r2SCAN ΔSCF on r2SCAN+rVV10 geometries gives a Cl atom (bonded to Cl, and to Hf of the surface) of intact adsorbed Cl2 on bare monoclinic HfO2(-111) (coverage 0.76 per nm²) (remark: not checked against measurements; at best metastable, as a reacted form is lower) an initial-state contribution to the Cl 2p3/2 core-level shift relative to Cl bonded to Cl in gas-phase Cl2 of 1.04 eV. r2SCAN ΔSCF on r2SCAN+rVV10 geometries gives a Cl atom (bonded to Ta; Cl-Ta 2.26 Å) of intact adsorbed TaCl5 on pristine p(2×2)-reconstructed Ge(100) with buckled dimers (at a coverage of 0.78/nm²) (remark: not checked against measurements) an initial-state part of the Cl 2p3/2 BE shift, referenced to Cl bonded to Ta in gaseous TaCl5, mean over 5 such atoms of 0.07 eV. r2SCAN ΔSCF on r2SCAN+rVV10 geometries gives a Cl atom (in Cl3W; bonded to W; accepting an H bond from O; one of 3 alike) of the adsorbed product of the step O-H* + O-WCl4* → (O)2WCl3* + HCl (earlier: WCl5 binds at O-H and loses Cl as HCl) on (0001)-oriented α-Al2O3 with its surface hydroxylated to 15.3 bridging OH per nm² (at a coverage of 0.73/nm²) (remark: not checked against measurements; the product may have lower forms) an initial-state contribution to the chlorine 2p3/2 chemical shift from chlorine bonded to hydrogen in HCl vapour of -2.45 eV.